At the r2SCAN level, orthorhombic La1 Ni1 Pd1 Y1 in Amm2 shows an interband ε2 (0.5 eV) of 54, an interband ε2 (0.75 eV) of 38, an interband ε2 (1 eV) of 23, an interband ε2 (1.25 eV) of 20, an interband ε2 (1.5 eV) of 18 and an interband ε2 (2 eV) of 18.